DFT results

With r2SCAN+rVV10, we obtain for Ti₃As₄ (titanium arsenide) in I4̄3d a calculated VBM–CBM gap of 0.00 eV.

Calculations on Ba₄TiIr₂O₁₂ (barium titanium iridium oxide) in P6₃mc with HSE06 hybrid DFT yield a calculated VBM–CBM gap of 1.79 eV.

Calculations on BeAlBO₄ in Pnma with HSE06 hybrid DFT yield a calculated VBM–CBM gap of 9.32 eV.

With r2SCAN+rVV10, we obtain for Y₂Co₂Se₅ (yttrium cobalt selenide) in Imm2 a calculated VBM–CBM gap of 0.33 eV.

In the lab, CuS2 (pyrite, Pa-3) shows a band gap of 0 eV (a metal, no gap). Calculations on CuS₂ (copper sulfide) in P4̄2₁m with HSE06 hybrid DFT yield a calculated VBM–CBM gap of 0.00 eV.

Calculations on Al₂TiS₄ (aluminum titanium sulfide) in P4̄m2 with r2SCAN+rVV10 yield a calculated VBM–CBM gap of 0.00 eV.

Calculations on Li₂AgSiO₄ in P4₂/m with r2SCAN meta-GGA yield a calculated VBM–CBM gap of 0.79 eV.

With HSE06 hybrid DFT, we obtain for CaAs₂O₆ in P3̄1m a calculated VBM–CBM gap of 5.78 eV.

Calculations on the Ba-V-Ag compound Ba₃V₄Ag₃ in R3m with r2SCAN meta-GGA yield a calculated VBM–CBM gap of 0.00 eV.

With r2SCAN meta-GGA, we obtain for Sr₂MnOS₃ in P2 a calculated VBM–CBM gap of 2.22 eV.

With HSE06 hybrid DFT, we obtain for monoclinic SrC₂ a calculated VBM–CBM gap of 3.48 eV.

With r2SCAN+U, we obtain for YMnInO₅ (yttrium manganese indium oxide) in P4/nmm a calculated VBM–CBM gap of 0.58 eV.